HSE06 hybrid DFT run on 4H-SiC (space group P63mc), Mg migration by the interstitial mechanism, path: the lowest for long-range travel within one plane, charge +2 (remark: not checked against measurements) finished: minimum eigenvalue of ΔPij = Pij(saddle) − ⟨Pij(ground state)⟩, averaged over orientations, P being the elastic dipole tensor (positive for expansion) = -5.6 eV, intermediate principal component of the activation elastic dipole, saddle point minus orientation-averaged ground state (positive if it expands the crystal) = 0.1 eV, maximum eigenvalue of the elastic dipole difference P_saddle − ⟨Pgs⟩, with ⟨ ⟩ the average over orientations (positive = expansive) = 22.7 eV
r2SCAN meta-GGA run on a-InZnO (In:Zn = 1:5), O atom (bonded to 1 In and 3 Zn; 3.36 Å from the defect) at an O vacancy (charge +2; the missing O was bonded to 3 In and 2 Zn; nearest metals In at 2.5 Å, In at 2.5 Å, Zn at 2.5 Å, In at 2.6 Å and Zn at 2.7 Å) (remark: not checked against measurements; a learned potential made the glass; without the cell's charged background, about 0.2 eV higher per unit of positive charge; with the core hole its sign may differ) finished: initial-state chemical shift of the O 1s binding energy from its mean in the defect-free film = -0.27 eV, O 1s binding energy shift in the initial-state approximation, relative to the same atom without the defect = 0.12 eV
r2SCAN+rVV10 run on lone bismuth adatom on suspended monolayer 1H-WSe2 with one oxygen dopant replacing an Se atom of the upper face, deposited from above, final relaxed position (remark: this method missed its lab check) finished: h above the central plane of the sheet = 4.18 angstrom
transition-state theory on rev-vdW-DF2//r2SCAN+rVV10 run on pristine Ru(0001), reaction [C2H5S]* + Hf(NMe2)4 → NMe2* + [C2H5S]Hf(NMe2)3 (Hf(NMe2)4 = tetrakis(dimethylamido)hafnium) at a full inhibitor layer of diethyl sulfide (bound by Et2S → C2H5S* + C2H5*; 2.5 per nm²), less one molecule per cell,, A = 1.57 nm², P = 10 Pa (remark: not checked against measurements; no saddle was found; the products lie above the transition state; with estimated vibrations) finished: log10 of the net rate per site in s⁻¹ at 150 °C, ignoring competing reactions = -12.1, log10 of the net rate per site in s⁻¹ at 250 °C, ignoring competing reactions = -9.2, log10 of the net rate per site in s⁻¹ at 350 °C, ignoring competing reactions = -7.2
DD-PBE0 on HSE06 geometries run on sapphire (alumina), pair made of an aluminum monovacancy and oxygen-site chlorine, charge +1, spin 1/2, about C1 symmetry, nucleus: Al with 6 O at 1.82 to 2.01 Å, 1.88 Å from the atom with the most spin (remark: the ground state is unsure; the isotropic part lacks core polarization) finished: ²⁷Al Fermi contact coupling A_iso = -16.0 MHz, b(²⁷Al) = (A∥ − A_iso)/2 = 1.69 MHz
r2SCAN meta-GGA run on BAs (boron arsenide) (space group F-43m, no. 216), slip by 1/2[1-10] on the (111) plane, shuffle-set slip, 10×10²⁰ conduction electrons per cubic centimeter (remark: not checked against measurements) finished: unstable stacking-fault energy, relaxed only along the normal = 2605 mJ/m², position of the unstable stacking fault as a fraction of the slip vector (normal relaxation only) = 0.5, ideal shear strength (atoms relaxed only normal to the slip plane) = 25.10 GPa
rev-vdW-DF2 run on reaction Rh(acac)3* → Rh(CH3C(O)CHC(CH2)O)(acac)2* + H* on Rh(111) precovered with 15.9 Si per nm², 1.57 nm² cell, acac: acetylacetonate finished: length of the breaking C-H bond in the transition state = 1.63 angstrom, magnitude of the imaginary vibrational wavenumber at the saddle point, slab kept rigid = 955 cm⁻¹, net Bader charge of the adsorbate at the transition state = -0.44 e, ΔZPE‡ (forward) = -0.18 eV
r2SCAN meta-GGA run on amorphous InGaZnO4, O atom (bonded to 1 In and 2 Ga; 2.86 Å from the defect) at interstitial H (charge -1; as H on metal; nearest metals Zn at 1.7 Å, Ga at 1.7 Å, Ga at 3.1 Å, In at 3.4 Å and In at 3.4 Å) (remark: not checked against measurements; a learned potential made the glass; usually not the lowest form at this charge; includes a lasting rearrangement of the glass; without the cell's charged background, about 0.2 eV higher per unit of positive charge; with the core hole its sign may differ) finished: initial-state chemical shift of the O 1s binding energy from its mean in the defect-free film = -0.08 eV, O 1s binding energy shift in the initial-state approximation, relative to the same atom without the defect = -0.28 eV
HSE06 ΔSCF on r2SCAN+rVV10 geometries run on amorphous SiO2 with 4.1 OH per nm², C atom (in a molecule with no bond to the surface; bonded to 2 H and 2 C; one of 2 alike) of intact adsorbed (benzene)(1,3-cyclohexadiene)ruthenium, coverage 0.69 per nm² (remark: not checked against measurements; one small patch, and a learned potential made the glass; the surface is metastable, as it has a lower form) finished: core-level C 1s binding-energy shift (relative to C bonded to 2 H and 2 C in gaseous Ru(C6H6)(chd)) = 0.00 eV
RPBE//rev-vdW-DF2 run on the reaction N2* → 2 N* on Al/Rh-terminated RhAl(110) (remark: not checked against measurements) finished: ΔrE for separately adsorbed species = 1.35 eV
scalar-relativistic r2SCAN run on an isolated pair of neutral Cu and Pd atoms, lowest electronic state found, classical scattering by the repulsive part of the potential, Cu striking Pd at rest, by laboratory energy (remark: not checked against measurements) finished: stopping cross section due to elastic nuclear collisions at 160 eV = 305 eV Å², stopping cross section due to elastic nuclear collisions at 479 eV = 579 eV Å², stopping cross section due to elastic nuclear collisions at 1597 eV = 1060 eV Å², stopping cross section due to elastic nuclear collisions at 4791 eV = 1750 eV Å²
HSE06 on r2SCAN geometries run on a-InZnO (In:Zn = 1:1), O atom (bonded to 1 In and 2 Zn; 3.90 Å from the defect) at interstitial H (charge +1; as a hydroxyl; nearest metals In at 2.5 Å, In at 2.7 Å, In at 2.7 Å, Zn at 2.8 Å and Zn at 2.9 Å) (remark: such values missed their lab check; a learned potential made the glass; includes a lasting rearrangement of the glass; the sign means little, as η is near 1) finished: C_Q (e²qQ/h) of ¹⁷O = 3.21 MHz